First-principles data

When an isolated pair of neutral Zn and Hf atoms (lowest electronic state found, classical scattering by the repulsive part of the potential, Zn striking Hf at rest, by laboratory energy) is calculated with scalar-relativistic r²SCAN (remark: not checked against measurements), the stopping cross section due to elastic nuclear collisions at 137 eV is 231 eV Å², the stopping cross section due to elastic nuclear collisions at 410 eV is 444 eV Å², the stopping cross section due to elastic nuclear collisions at 1366 eV is 852 eV Å² and the stopping cross section due to elastic nuclear collisions at 4099 eV is 1440 eV Å². When a single gas-phase pair of neutral Y and Ta atoms (lowest electronic state found, classical scattering by the repulsive part of the potential, Y striking Ta at rest, by laboratory energy) is calculated with scalar-relativistic r²SCAN (remark: not checked against measurements), the stopping cross section due to elastic nuclear collisions at 149 eV is 325 eV Å², the stopping cross section due to elastic nuclear collisions at 447 eV is 637 eV Å², the stopping cross section due to elastic nuclear collisions at 1491 eV is 1220 eV Å² and the stopping cross section due to elastic nuclear collisions at 4474 eV is 2030 eV Å². When a single gas-phase pair of neutral He and Sb atoms (lowest electronic state found, classical scattering by the repulsive part of the potential, Sb striking He at rest, by laboratory energy) is calculated with scalar-relativistic r²SCAN (remark: not checked against measurements), the stopping cross section due to elastic nuclear collisions at 3142 eV is 352 eV Å², the stopping cross section due to elastic nuclear collisions at 9426 eV is 523 eV Å², the stopping cross section due to elastic nuclear collisions at 31420 eV is 704 eV Å² and the stopping cross section due to elastic nuclear collisions at 94261 eV is 784 eV Å². We ran scalar-relativistic r²SCAN on a single gas-phase pair of neutral Zr and Pd atoms (lowest electronic state found, classical scattering by the repulsive part of the potential, Zr striking Pd at rest, by laboratory energy) (remark: not checked against measurements) and found that its stopping cross section due to elastic nuclear collisions at 186 eV is 422 eV Å², its stopping cross section due to elastic nuclear collisions at 557 eV is 838 eV Å², its stopping cross section due to elastic nuclear collisions at 1857 eV is 1630 eV Å² and its stopping cross section due to elastic nuclear collisions at 5572 eV is 2610 eV Å².